Calculated properties

1. wurtzite AlN (P63mc), Li on Al's site next to Si on Al's site, charge -1, C1 symmetry: RPBE at r2SCAN's lattice minimum Si-N bond distance at the defect site 1.712 angstrom
2. c-boron nitride, complex formed by a B vacancy and B-site Si, charge -2, Cs symmetry: r2SCAN minimum Si-N bond distance at the defect site 1.601 angstrom, total spin moment m$_{spin}$ 0 Bohr magnetons
3. β-trisilicon tetranitride (P6$_{3}$/m), complex formed by Si-site Ti and antisite Si on the N sublattice, charge +2, Cs symmetry: r2SCAN (remark: the ground state's spin is unsure) minimum Si-N bond distance at the defect site 1.666 angstrom, total spin moment m$_{spin}$ 3 Bohr magnetons
4. bare Pt(111) surface, Si atom (in C5H16NSi2; bonded to N and 3 C) of reacted SiMe3(NHSiMe3) (split into C5H16NSi2 (on Pt) and CH3 (on Pt)), coverage 0.94 per nm²: r2SCAN+rVV10 (remark: other products may be lower) interatomic distance between bonded Si and N atoms 1.81 angstrom, shortest Si–C bond 1.85 angstrom, longest Si-C bond distance 1.87 angstrom, z − z(top heavy atom of the adsorbate-free surface) 3.5 angstrom